Compound, Symmetry, System, Theory, Remark, Result
bixbyite In2O3, Ia-3, "S on the O site (SO), charge +1, spin 1/2, about C1 symmetry, nucleus: In with 6 O at 2.16 to 2.23 Å, 3.5 Å from the atom with the most spin", PBEsol on HSE06 geometries, this charge is never the stable one, NQCC of ¹¹⁵In 159 MHz; N↑ − N↓ in the atom's Voronoi cell -0.003 electrons
monoclinic ZnGaInO4, P2/m, "F at an interstitial site (F_i), Ga and Zn ordered in rows, charge +2, spin 3/2, about Cs symmetry, nucleus: In with 6 O at 2.14 to 2.25 Å, 6.61 Å from the atom with the most spin, mean of 2 alike", PBEsol on HSE06 geometries, "the sign means little, as η is near 1", NQCC of ¹¹⁵In 139 MHz